Computed values

Crystal; Symmetry; Functional; Remark; Magnetic moment [μB per atom]
AgCSO3F3; R-3; r2SCAN+D4; -; 0.00
Li2BeGeS4; I-4; r2SCAN; -; 0.00
CrMoNa2S4; P2/c; r2SCAN; -; 0.00
Sr4PS2Cl; Cmmm; r2SCAN; -; 0.00
NiTi2; I4/mcm; r2SCAN; -; 0.04
AcAlCl6; P2_1/m; r2SCAN+rVV10; -; 0.00
CsSnAs; P63mc; optB86b-vdW; -; 0.00
Cs2Np2O7; I4/mmm; r2SCAN; -; 0.00
CuFSSr; Cmcm; r2SCAN; -; 0.00
O6OsRh2; P4_2/mnm; r2SCAN; -; 0.00
FeScO3; R3m; HSE06; -; 0.00
Si2V2Y; I4/mmm; PBE; -; 0.00
AgSe2Cl6; P-1; r2SCAN+rVV10; -; 0.00
trirutile Cr2MoO6; -; PBE; -; 0.00
dysprosium tungstate; C2/c; r2SCAN; 4f moments left out; 0.00
CoFeMnNi5; Pmmm; r2SCAN; -; 1.43
Li6NpO6; R-3m; r2SCAN; the magnetic order is undecided; 0.00
LiLaTc2O6; R32; r2SCAN; -; 0.00
CaCs2I6V; Fm-3m; PBE; -; 0.00
O4S4Si2Zr5; I4/mmm; PBE; -; 0.00
F6LuSc; Fm-3m; r2SCAN0; -; 0.00
Li2BeS2; Ibam; r2SCAN+rVV10; -; 0.00
N2NbTh; Pnma; r2SCAN; -; 0.00
NaRh2GaAs; I4mm; r2SCAN+rVV10; -; 0.00